Q: What does DFT-r2SCAN give for tetragonal Ni3Cu [I4/mmm, No. 139]?
A: The net magnetic moment is 0.48 μB per atom.

Task: estimate the DFT-HSE06 result for triclinic La7Cu16SnO32 [P1, No. 1].
Answer: computed band gap 1.59 eV

Task: estimate the DFT-r2SCAN result for orthorhombic CuIrO4 [Cmmm, No. 65].
Answer: largest atomic moment 0.67 μB, magnetisation 0.00 T, size of the spin polarisation at Fermi level 0.00 % and lead of parallel spins over the best other order -33 meV per magnetic atom

Task: estimate the DFT-r2SCAN result for orthorhombic Na5InO4 [Pmmn, No. 59].
Answer: volume 15.2 Å³ per atom

Q: What does DFT-r2SCAN give for a neutral vacant selenium site in rhombohedral Ac3BiSe3 [R3c, No. 161]?
A: The change of the net moment by a vacancy is 0.00 μB.

Task: estimate the DFT-r2SCAN result for ScV5C5 [P2/m].
Answer: formation energy -0.62 eV per atom

Q: What does r²SCAN+rVV10 give for the (0001) surface of K2Sc6Te9 [P63/mcm]?
A: The surface energy is 0.35 J/m².

Q: What does DFT-r2SCAN give for a neutral vacant bismuth site in tetragonal Bi2O2Se [I4/mmm, No. 139] (μ_Bi at the Bi-rich limit)?
A: The formation energy is 3.56 eV.

Task: estimate the DFT-r2SCAN result for orthorhombic InAl3Sb4 [Pmn21, No. 31].
Answer: density 4.61 g/cm³, energy above competing phases 9 meV/atom and cohesive energy 3.18 eV/atom

Task: estimate the DFT-r2SCAN result for monoclinic Pd36B7 [C2, No. 5] (remark: the magnetic order is undecided).
Answer: largest atomic moment 0.27 μB, magnetisation 0.03 T, size of the spin polarisation at Fermi level 26 % and lead of parallel spins over the best other order 0.0 meV per magnetic atom

Q: What does r²SCAN+rVV10 give for orthorhombic Y8Bi7Te9 [Cmm2, No. 35]?
A: The shear modulus is 34 GPa and the Young's modulus is 86 GPa.

Task: estimate the DFT-r2SCAN result for K2TaNbO6 [Amm2].
Answer: density 5.79 g/cm³, energy above competing phases 2 meV/atom and cohesive energy 6.16 eV/atom

Task: estimate the a search for surface states (r²SCAN) result for orthorhombic AgAl3As2S2 [Pmc21, No. 26].
Answer: computed part of the gap that surface states fill 0.00 eV, computed reach of filled surface states into the gap 0.00 eV and computed reach of empty surface states into the gap 0.00 eV

Q: What does revTPSS give for Ac3InO [Pm-3m]?
A: The density is 9.28 g/cm³ and the states at Fermi level is 0.56 per eV per atom.

Task: estimate the DFT-r2SCAN result for orthorhombic CdCO3 [Cmcm, No. 63].
Answer: net magnetic moment 0.00 μB per atom

Task: estimate the DFT-r2SCAN result for the (012) surface of Ba2YCu3O7 [Pmmm].
Answer: work function 4.68 eV
Measurements on Ba2YCu3O7 (Pmmm) find a work function of 6.1 eV (approximate).

Q: What does DFT-r2SCAN give for orthorhombic Ni2PtB3 [Cmcm, No. 63]?
A: The density is 10.69 g/cm³, the energy above competing phases is 166 meV/atom, the cohesive energy is 5.66 eV/atom and the states at Fermi level is 0.29 per eV per atom.

Q: What does DFT-r2SCAN give for MgTi36CdSi16N18 [P-6m2]?
A: The volume is 12.4 Å³ per atom.

Task: estimate the DD-r²SCANH with spin-orbit coupling result for Be3Hf2O7 [P-421m].
Answer: computed band gap 6.67 eV

Q: What does r²SCAN+rVV10 give for the (1 0 0) face of half-Heusler PrNiBi (nonmagnetic calculation) (remark: may be polar)?
A: The surface energy is 1.24 J/m².

Task: estimate the DFT-r2SCAN result for orthorhombic ScGe [Cmcm, No. 63].
Answer: bulk modulus 79 GPa

Q: What does r²SCAN+rVV10 give for the (0001) face of trigonal In3Si4S3 [P-3m1, No. 164]?
A: The surface energy is 0.13 J/m².

Q: What does DFT-r2SCAN give for the (1 1 -1) face of monoclinic Gd2B5 [P21/c, No. 14]?
A: The work function is 2.99 eV.

Q: What does r²SCAN+rVV10 give for hexagonal KNbTe2 [P-6m2, No. 187]?
A: The net magnetic moment is 0.00 μB per atom.

Task: estimate the DFT-r2SCAN result for trigonal Co3Be2Al [P-3m1, No. 164].
Answer: root-mean-square Fermi velocity 4.70 10⁵ m/s, plasma frequency along a 5.70 eV, plasma frequency along b 5.70 eV and plasma frequency along c 5.16 eV

Task: estimate the DFT-r2SCAN result for trigonal NaMn2Si2Te6 [P-31c, No. 163].
Answer: shear modulus 16 GPa and Young's modulus 43 GPa

Q: What does DFT-r2SCAN give for cubic Ag3Hg(AsO4)Te [P213, No. 198]?
A: The bulk modulus is 48 GPa.

Task: estimate the r²SCAN+U result for GeV2O6 [P-1].
Answer: density 4.83 g/cm³ and energy above competing phases 61 meV/atom

Task: estimate the DFT-r2SCAN result for Na4GaVN4 [I222].
Answer: energy above competing phases 7 meV/atom

Task: estimate the r²SCAN+U result for triclinic Cr7IrTa8O32 [P1, No. 1].
Answer: bulk modulus 219 GPa

Q: What does DFT-r2SCAN give for the (11-22) face of hexagonal Hf5Sb3 [P63/mcm, No. 193]?
A: The work function is 3.73 eV.

Q: What does DFT-r2SCAN give for Ba2Pt(OH)2S2 [C2/m]?
A: The net magnetic moment is 0.00 μB per atom.